| Crystal | Space group | Theory | Net magnetic moment [μB/atom] |
|---|---|---|---|
| Cu4 Ni3 Zn1 | C2/m | r2SCAN | 0.00 |